DFT results

| Compound | Symmetry | Case | Theory | Remark | Surface energy [J/m2] | experimental value |
|---|---|---|---|---|---|---|
| wurtzite AlN | P63mc | (11-20) surface, 7.8 Å film | CHGNet 0.3.0 (machine-learned potential) | - | 1.7 | - |
| MnFe2Co | P4mm | (110) surface, 7.9 Å film | MEAM (force field) | - | 2.0 | - |
| α-Al2O3 | R-3c | (0001) surface, 4.4 Å film | PW91 | doubtful: it includes the strain energy of another functional's geometry | 1.7 | Al2O3 (R-3c): mean surface energy = 1 J/m² (from equilibrium with liquid nickel, sessile drop) |
| (110)-oriented tetragonal AGS surface | - | 10.0 Å thick | PBEsol | - | 0.4 | - |
| indium(III) antimonide (InSb) | Imm2 | (100) surface, 8.4 Å thick | PBEsol | - | 0.5 | - |
| (10$\bar{1}$0)-oriented Zr$_3$Ru$_3$VSi$_2$ surface | P$\bar{6}$2m | 22.9 Å thick | MACE-MPA-0 (machine-learned potential) | - | 2.4 | - |
| orthorhombic NiGe | Pnma | (100) surface, 5.4 Å film | MACE-MPA-0 (machine-learned potential) | - | 1.4 | - |
| (100)-oriented Cu3Ti-type Cu$_3$Sn surface | - | 8.5 Å thick | PBEsol | - | 1.1 | - |
| galena (lead sulphide) | Fm$\bar{3}$m | (001) surface, 8.8 Å thick | LDA | - | 0.4 | - |
| LaAgOS | P4/nmm | (100) surface, 4.1 Å film | MACE-MPA-0 (machine-learned potential) | - | 0.6 | - |
| MnFe | P4/mmm | (110) surface, 6.9 Å film | PBE | doubtful: it includes the strain energy of another functional's geometry | 3.4 | - |
| (001)-oriented monoclinic InGaO$_3$ surface | - | 17.9 Å thick | LDA | doubtful: it includes the strain energy of another functional's geometry | 1.7 | - |
| (11$\bar{2}$0)-oriented Ga$_3$PAsSb surface | P3m1 | 8.1 Å thick | PBE | doubtful: it includes the strain energy of another functional's geometry | 0.5 | - |
| lead metaantimonate (PbSb$_2$O$_6$) | P$\bar{3}$1m | (11$\bar{2}$0) surface, 10.8 Å thick | PBEsol | doubtful: it includes the strain energy of another functional's geometry | 1.1 | - |
| CdZnS2 | P3m1 | (11-20) surface, 9.8 Å film | PBEsol | - | 0.4 | - |
| (010)-oriented cotunnite-type barium dihydride surface | - | 4.1 Å thick | PBEsol | - | 0.5 | - |